* FeCo2CSn [#123]: GGA-PBEsol net spin moment 0.46 Bohr magnetons per atom
* Ce2NbVO8 [#82]: HSE03 net spin moment 0.17 Bohr magnetons per atom
* MnFePd3Ni3 [P-4m2], -0.5% uniaxial strain along [110]: DFT-LDA net spin moment 1.17 Bohr magnetons per atom
* Co2Cu3Al3 [#187], in the Rh2Cu3Al3 lattice: GGA-PBE net spin moment 0.07 Bohr magnetons per atom
* RbFeCl3 [P63/mmc], +2% biaxial strain in the (0001) plane: HSEsol net spin moment 0.80 Bohr magnetons per atom
* Fe2Pt3Ni3 [#65], at 10 gigapascals: GGA-PBE net spin moment 1.18 Bohr magnetons per atom
* Fe7Co4Ni3 [P4mm], +1.5% shear strain between [110] and [001]: GGA-PBEsol net spin moment 1.98 Bohr magnetons per atom
* Hg2CuTi-type Ti2CoSi, +1% isotropic strain within the (001) plane: r2SCAN meta-GGA net spin moment 0.75 Bohr magnetons per atom
* CrNbCSi [#160], -2.4% isotropic strain within the (0001) plane: vdW-DF-cx net spin moment 0.04 Bohr magnetons per atom
* SrMn2B2O7 [#155]: PBE+U net spin moment 0.67 Bohr magnetons per atom
* LiPdVF6 [P-31c]: r2SCAN meta-GGA net spin moment 0.00 Bohr magnetons per atom
* BaCuV2F11 [#87]: r2SCAN meta-GGA net spin moment 0.20 Bohr magnetons per atom
* RbCsCuBr4 [#119]: GGA-PBEsol net spin moment 0.14 Bohr magnetons per atom
* KPdNiF5 [Imma]: r2SCAN meta-GGA net spin moment 0.00 Bohr magnetons per atom
* Hf2TiCrN4 [#10], +1.5% isotropic strain within the (100) plane: GGA-PBE net spin moment 0.00 Bohr magnetons per atom
* Fe2PF [#166]: GGA-PBEsol (remark: doubtful: the cell's symmetry or starting geometry may have kept it from a lower structure) net spin moment 0.65 Bohr magnetons per atom